Calculated properties

compound & space group & theory & result \\
\hline
BaPdSn4 & Cmcm, orthorhombic & r²SCAN & average net Bader charge per Ba atom 1.20 e; average net Bader charge per Pd atom -0.83 e; average net Bader charge per Sn atom -0.09 e \\
MnSc3S6 & R3, rhombohedral & r²SCAN & average net Bader charge per Mn atom 1.37 e; average net Bader charge per Sc atom 1.88 e; average net Bader charge per S atom -1.17 e \\
La2AuGa4Al3 & P-4m2 & r²SCAN & average net Bader charge per La atom 1.45 e; average net Bader charge per Au atom -1.21 e; average net Bader charge per Ga atom -1.21 e; average net Bader charge per Al atom 1.05 e \\
V3(PO4)4 & P21/c, monoclinic & r2SCAN+U & average net Bader charge per V atom 2.33 e; average net Bader charge per P atom 3.91 e; average net Bader charge per O atom -1.41 e \\